Task: estimate the r2SCAN result for amorphous Cu51Si26Nb23 (remark: a learned potential made the glass; the density missed its lab check).
Answer: mean coordination by solid-angle shells 11.970 and mean bond length by solid-angle shells 2.666 Å

Q: What does r2SCAN give for glassy Ni0.48Zr0.27P0.25 (remark: a learned potential made the glass; the density missed its lab check)?
A: The mean coordination by solid-angle shells is 11.157 and the mean bond length by solid-angle shells is 2.667 Å.

Task: estimate the r2SCAN result for glassy Zr0.57Pd0.43 (remark: a learned potential made the glass; the density missed its lab check).
Answer: mean coordination by solid-angle shells 12.223 and mean bond length by solid-angle shells 3.031 Å

Task: estimate the r2SCAN result for glassy Ca0.52W0.27Ni0.11Hf0.1 (remark: a learned potential made the glass; the density missed its lab check).
Answer: mean coordination by solid-angle shells 11.967 and mean bond length by solid-angle shells 3.368 Å

Q: What does r2SCAN give for glassy Co0.55B0.24Zr0.13Fe0.08 (remark: a learned potential made the glass; the density missed its lab check)?
A: The mean coordination by solid-angle shells is 11.800 and the mean bond length by solid-angle shells is 2.488 Å.

Q: What does r2SCAN give for glassy Ni0.78Hf0.22 (remark: a learned potential made the glass; the density missed its lab check)?
A: The mean coordination by solid-angle shells is 12.036 and the mean bond length by solid-angle shells is 2.597 Å.

Q: What does r2SCAN give for amorphous Co67Hf17Si9B7 (remark: a learned potential made the glass; the density missed its lab check)?
A: The mean coordination by solid-angle shells is 12.065 and the mean bond length by solid-angle shells is 2.572 Å.

Task: estimate the r2SCAN result for amorphous Co61Ga20Zr19 (remark: a learned potential made the glass; the density missed its lab check).
Answer: mean coordination by solid-angle shells 12.100 and mean bond length by solid-angle shells 2.67 Å

Task: estimate the r2SCAN result for amorphous Ni71Hf15Al14 (remark: a learned potential made the glass; the density missed its lab check).
Answer: mean coordination by solid-angle shells 12.200 and mean bond length by solid-angle shells 2.591 Å

Task: estimate the r2SCAN result for glassy Fe0.65P0.18Sc0.11C0.06 (remark: a learned potential made the glass; the density missed its lab check).
Answer: mean coordination by solid-angle shells 11.585 and mean bond length by solid-angle shells 2.598 Å

Task: estimate the r2SCAN result for glassy Co0.58Fe0.27Y0.15 (remark: a learned potential made the glass; the density missed its lab check).
Answer: mean coordination by solid-angle shells 12.310 and mean bond length by solid-angle shells 2.697 Å

Task: estimate the r2SCAN result for amorphous Co67W14B13Zr6 (remark: a learned potential made the glass; the density missed its lab check).
Answer: mean coordination by solid-angle shells 12.165 and mean bond length by solid-angle shells 2.529 Å

Task: estimate the r2SCAN result for glassy Co0.61Cr0.26Zr0.13 (remark: a learned potential made the glass).
Answer: mean coordination by solid-angle shells 12.390 and mean bond length by solid-angle shells 2.646 Å

Task: estimate the r2SCAN result for glassy Zr0.63B0.22Ti0.15 (remark: a learned potential made the glass; the density missed its lab check).
Answer: mean coordination by solid-angle shells 11.697 and mean bond length by solid-angle shells 2.955 Å

Q: What does r2SCAN give for glassy Co0.71B0.2Zr0.09 (remark: a learned potential made the glass; the density missed its lab check)?
A: The mean coordination by solid-angle shells is 11.860 and the mean bond length by solid-angle shells is 2.463 Å.

Q: What does r2SCAN give for glassy Fe0.71B0.24W0.05 (remark: a learned potential made the glass; the density missed its lab check)?
A: The mean coordination by solid-angle shells is 12.130 and the mean bond length by solid-angle shells is 2.47 Å.